Computed values

In2Te3 (space group Fdd2, No. 43) was studied in DFT-r2SCAN (remark: doubtful: it includes the strain energy of another functional's geometry), where its E_form equals -0.25 eV/atom. Measurements on In2Te3 (F-43m) find a formation enthalpy of -47 kcal/mol, or -0.408 eV/atom (298 K).
Within DFT-PBEsol, AuBa2O2I (space group R-3m, No. 166) is found to have an elastic constant C33 of 64.67 GPa, an elastic constant C44 of 12.11 GPa, a ν_VRH of 0.356, a polycrystalline longitudinal sound velocity of 3.122 km/s, a transverse elastic wave velocity in the polycrystal of 1.477 km/s and a Debye characteristic temperature from elastic data of 163.4 K.
Within MACE-MPA-0 (machine-learned potential), ordered Li4Sn0.5Si0.5O4 (space group Amm2, No. 38) (remark: without LO-TO splitting) is found to have a highest-frequency Γ mode without LO–TO splitting of 830 cm⁻¹.
ScPb2TaO6 (space group I4/m) was studied in DFT-HSE06, where its unit-cell parameter a equals 5.708 angstrom, its cell length c equals 8.189 angstrom, its density equals 9.165 g/cc and its average nearest-neighbour interatomic distance equals 2.131 angstrom.
Within rSCAN, Ir2Nb (space group Fd-3m, No. 227) is found to have an average DOS within approximately ±0.2 eV of the Fermi level of 1.243 states/eV per atom.
Within DFT-PBEsol, TlCu6Pt (space group P-6m2, No. 187) is found to have an E_form of 0.04 eV/atom.
FeZr3Hf3Sb2 (space group P-62m, No. 189) was studied in r2SCAN+rVV10, where its E_form equals -0.54 eV/atom.
Within PET-MAD-S 1.6 (machine-learned potential), Y4Si5Ge (space group C2/m) is found to have an E_form of -0.72 eV/atom.
Pt5Cr (space group P4/mmm, No. 123) was studied in DFT (LDA), where its average DOS within approximately ±0.2 eV of the Fermi level equals 1.272 states/eV per atom and its highest spin magnetic moment among all atomic sites equals 0.000 μB.
Sn4N5 (space group C2/m) was studied in MS-B86bl, where its average DOS within approximately ±0.2 eV of the Fermi level equals 0.189 states/eV per atom.
ordered Hf0.5Zr0.5Se1.75Te0.25 (space group Cm, No. 8) (under uniaxial strain of -1% in the [001] direction) was studied in HSE06+D3(BJ), where its calculated smallest valence-to-conduction band gap at the same k-point equals 0.404 eV.
VPt4Si5 (space group P3m1) (+2.4% biaxial strain in the (0001) plane) was studied in DFT-PBEsol, where its average DOS within approximately ±0.2 eV of the Fermi level equals 0.375 states/eV per atom, its E_strained − E_unstrained equals 17.18 meV/atom and its avg. in-plane stress (+ = tension) equals 7.006 GPa.